DFT results

Formula  Space group  System  Theory  Remark  Result  lab value
hexagonal NiPdP  P-62m  -  PBEsol  doubtful: it relaxed to a cell whose proportions differ from the given one's by over 8%  ΔE_f -0.36 eV/atom  -
ilmenite-type ZnGeO3  R-3  -1.5% biaxial strain in the (11-20) plane  r²SCAN  -  min. optical phonon freq. at Γ (imag. as negative) 140.3 1/cm; relative permittivity ε_r (electronic contribution, averaged over directions) 3.986; long-wavelength refractive index n_∞ averaged over polarisation directions 1.997  -
tetragonal ZrO2  -  +1% uniaxial strain along [001]  MS-B86bl  -  calculated minimum direct band gap 4.511 eV  ZrO2 (tetragonal, P42/nmc): smallest direct gap = 5.87 eV (film, nanostructure, 5 nm layers in Al2O3 nanolaminate, Al2O3 absorption subtracted, optical transmission and reflection)
SrGa2Bi  P4/mmm  on the lattice of SrSn2Bi  r²SCAN  -  electronic DOS in a window of about ±0.2 eV centered on the Fermi energy 0.391 states/eV per atom  -
Mo6B3C  Amm2  -  r²SCAN  -  min. optical phonon freq. at Γ (imag. as negative) 125.0 1/cm  -
tetragonal Rb2HgGeSe4  I-42m  -0.5% biaxial strain in the (100) plane  PBEsol  -  ε(0) 10.3  -
monoclinic PbSn5S6  C2/m  -  PET-MAD-S 1.6 (machine-learned potential)  -  ΔE_f -0.47 eV/atom  -
hexagonal BaZnOS  P63mc  -  PBEsol  -  ε(0) 12.1  -
trigonal ordered HgS0.5Te0.5  P3m1  -  optB88-vdW  without LO-TO splitting  highest phonon wavenumber at q = 0 (without LO–TO splitting) 243 1/cm  -
orthorhombic LaNi2Si  Pmmn  -  vdW-DF-cx  -  electronic DOS in a window of about ±0.2 eV centered on the Fermi energy 0.927 states/eV per atom  -
ScCu2  P6/mmm  -  r²SCAN  -  electronic DOS in a window of about ±0.2 eV centered on the Fermi energy 0.648 states/eV per atom; Fermi-surface average of v_F 4.695 10⁵ m/s; Drude plasma energy ħω_p averaged over directions 5.694 eV; ab-plane unscreened plasma frequency 6.235 eV; c-axis Drude plasma frequency 4.418 eV; orientation-averaged ρλ product 9.025 10⁻¹⁶ Ω m²  -
Zn2SeS  R3m  -  MACE-MPA-0 (machine-learned potential)  -  min. optical phonon freq. at Γ (imag. as negative) -100.4 1/cm  -